Computed values

With optB88-vdW//rev-vdW-DF2, we obtain for the elementary step Ti(NH2)I2* → Ti(NH)I2* + H* at the N/Ti-terminated (100) surface of TiN (remark: this method puts whole depositions too far uphill) a reaction energy (each species adsorbed separately) of 0.31 eV.
With a collision-limit estimate on ωB97M-V//PBE0-D3(BJ) with Lindemann falloff, we obtain for the gas-phase reaction Ta(N(CH3)2)5 → Ta(N(CH3)2)4 + N(CH3)2 (remark: not checked against measurements) a log10 of an upper bound on the rate constant in s⁻¹ (300 °C, in 100 Pa of N2) of -4.0.
With BEEF-vdW on rescaled rev-vdW-DF2 geometries, we obtain for one Cu atom filling a monovacancy 4.2 Å beneath the Ru(0001) surface (remark: the same calculation in rev-vdW-DF2 missed its lab check on pure metals) a substitution energy (Cu taken from solid Cu, Ru returned to solid Ru) of 0.80 eV.
With r²SCAN, we obtain for oxygen vacancy (V_O) in low-density amorphous InGaZnO4 (ρ = 4.75 g/cm³) (mean over sites, EF = Ec, versus ½O2) (remark: a learned potential made the glass; not checked against measurements) a formation energy (charge +2) of 3.89 eV and a formation energy (charge 0) of 3.45 eV.